compound; symmetry; case; functional; remark; result
F₂/monolayer MoS₂, freestanding; -; coverage 0.72 per nm², intact; HSE06-D3//r2SCAN+rVV10; "not checked against measurements; at best metastable, as a reacted form is lower in r2SCAN+rVV10"; adsorption energy (negative if bound) -0.07 eV
4H-SiC; P63mc; F on C's site next to interstitial N, 4H polytype, charge +1, spin 1/2, on the hexagonal site of C, about Cs symmetry, nucleus: Si with 4 C at 1.88 to 1.90 Å, 3.02 Å from the atom with the most spin, mean of 2 alike; PBEsol on HSE06 geometries; "a lower, rearranged state exists; the isotropic part lacks core polarization"; "isotropic ²⁹Si hyperfine coupling a -1.79 MHz; axial ²⁹Si hyperfine coupling b (A∥ = a + 2b) -0.61 MHz"
CdSnO₃ with the perovskite structure; -; stress-free, space group Pnma, pseudocubic axes a ≤ b ≤ c; PBEsol; not checked against measurements; "mean bond angle at the anions that join octahedra 142.3 degrees; largest deviation of a cell angle from 90° 1.2 degrees"
InGaZnO₄ quenched into the amorphous state at 3 K ps⁻¹; -; "Zn atom (with a share of the trapped electrons; neighbours O at 1.97, 2.04 and 2.12 Å; nearest metal Ga at 2.55 Å; 1.8 Å from the defect) at an O vacancy (charge 0; the missing O was bonded to 2 Ga and 2 Zn; nearest metals Ga at 1.5 Å, Zn at 1.8 Å, Zn at 1.9 Å, Ga at 2.4 Å and Zn at 3.5 Å)"; r²SCAN; "not checked against measurements; a learned potential made the glass; with the core hole its sign may differ"; "initial-state Zn 1s binding-energy shift (relative to its element's mean in the defect-free film) 0.80 eV; initial-state Zn 1s binding-energy shift (relative to the same atom without the defect) 0.53 eV"
amorphous In-Zn oxide (In:Zn = 2:1); -; O atom (bonded to 1 In and 2 Zn at 1.94 to 2.10 Å), defect-free, quenched sample 1; LAK on r2SCAN geometries; "such values missed their lab check; a learned potential made the glass"; quadrupole coupling C_Q of ¹⁷O 3.94 MHz
β-Si₃N₄; -; Ti-vacancy pair (Ti_Si–V_N), charge -3, spin 1, on the N site with 3 Si at a mean 1.74 Å, about Cs symmetry, nucleus: N with 3 Si at 1.71 to 1.83 Å, 3.76 Å from the atom with the most spin, mean of 2 alike; DD-PBE0 on HSE06 geometries; the ground state is unsure; "isotropic ¹⁴N hyperfine coupling a 5.42 MHz; axial ¹⁴N hyperfine coupling b (A∥ = a + 2b) 0.34 MHz; quadrupole coupling eQVzz/h of ¹⁴N -2.28 MHz; net spin on the atom (in its Voronoi cell) 0.019 electrons"
Hf(NEtMe)4 adsorbed on amorphous SiO2 with 2.1 OSiMe3 and 2.1 OH per nm²; -; coverage 0.69 per nm², intact; RPBE-D3//r2SCAN+rVV10; "not checked against measurements; one small patch, and a learned potential made the glass; the surface is metastable, as it has a lower form"; adsorption energy (negative if bound) -0.90 eV
first intermediate in the aqueous cleavage of the Zr-N bond of Zr(OH)3-NHZr(OH)3 (a cluster model of the oxidised surface of a nitride of Zr) by HF2⁻; -; "3 further explicit waters, etchant at 1 mol/L, a path on which the metal first binds the new group; at this point: with the bond whole and a new group other than water on the metal"; B3LYP-D4/C-PCM; -; "Zr-N distance (bond to the leaving group) 2.309 Å; Zr-F distance (new bond) 2.012 Å; angle between the new bond and the bond to the leaving group 162 degrees"
nickeline (NiAs); P63/mmc; r2SCAN structure; HSE06 + Boltzmann transport with a constant mean free path; "the same calculation in r2SCAN missed its lab check; the lattice has imaginary phonons at 295 K in one or more functionals; the mean Hall coefficient's sign depends on the scattering that is assumed"; "ordinary weak-field Hall coefficient at 295 K (negative if electron-like) (field along a) 0.366 ×10⁻¹⁰ m³/C; ordinary weak-field Hall coefficient at 295 K (negative if electron-like) (field along c) -1.13 ×10⁻¹⁰ m³/C; ordinary weak-field Hall coefficient at 295 K (negative if electron-like) (averaged over directions) -0.134 ×10⁻¹⁰ m³/C"
tetragonal Pt₂CdZn; P4/mmm; -; RPBE + Boltzmann transport; the same calculation in r2SCAN missed its lab check; "phonon-limited resistivity at 373 K (along a) 5.95 μΩ cm; phonon-limited resistivity at 373 K (along c) 4.01 μΩ cm; phonon-limited resistivity at 373 K (averaged over directions) 5.12 μΩ cm"
the reaction Co(CH2CHCH2)* → Co(CH2CHCH)* + H* on Co/Si-terminated CoSi(100) precovered with 15.4 Si per nm²; -; 1.17 nm² cell; rev-vdW-DF2; "this method missed its lab check on clean surfaces' barriers; the surface itself rearranges; the barrier may be too low, as DFT didn't follow the whole path"; energy of the transition state less that on the clean surface, both relative to the gas -0.36 eV
ZrO₂ (polar orthorhombic Pca2₁) doped with Zn on 9.38% of the cation sublattice and charge-balanced by vacancies on 4.69% of O sites; -; stress-free, one quasi-random Zr29Zn3O61 cell, single domain, axis 1 the long one and 3 along the polarization as counted from fluorite; HSE06; not checked against measurements; "elastic constant C11 316 GPa; elastic constant C22 350 GPa; elastic constant C33 359 GPa; elastic constant C23 135 GPa; elastic constant C13 110 GPa; elastic constant C12 128 GPa"
bare CoSi2(111), ending in a Si-Co-Si trilayer; -; "Cl atom (in Cl3Zr; bonded to Zr, and to Si of the surface; one of 2 alike) of reacted ZrCl4 (split into Cl3Zr (on Co and Si) and Cl (on Co and Si)), coverage 0.91 per nm²"; RPBE ΔSCF on r2SCAN+rVV10 geometries; "its lab check passed, but had no case like this; other products may be lower"; core-level Cl 2p3/2 binding energy (from the Fermi level, calibrated to one measured line) 198.77 eV
wurtzite Al0.75Sc0.25N with Zn on 6.25% of the cation sites and compensating vacancies on 2.08% of the N sites; -; stress-free, one quasi-random Al33Sc12Zn3N47 cell, single domain; r2SCAN+rVV10; this method missed its lab check; "piezoelectric constant d33 13.7 pm/V; piezoelectric constant d31 -5.1 pm/V; piezoelectric constant d15 -3.2 pm/V; piezoelectric constant d33,f of a clamped film (along c) 8.51 pm/V"
gas-phase dissociative electron attachment e⁻ + SiH(OMe)2 → Si(OMe)2 + H⁻; -; -; ωB97M-V//ωB97X-D3(BJ); not checked against measurements; thermochemical threshold energy at 0 K 0.79 eV
the reaction MoOCl3* → MoOCl2* + Cl* on Mo/Si-terminated tetragonal MoSi2(110); -; -; rev-vdW-DF2; this method puts whole depositions too far uphill; reaction energy (each species adsorbed separately) 0.10 eV